Compound & Symmetry & Functional & Directional harmonic mean hole mass ⟨1/m$_h$*⟩⁻¹ [m_e] & Median energy of optical excitations [eV] \\
\hline
Mg3SnSTeSe2 & Cm & OFR2 & 0.441 & 3.965 \\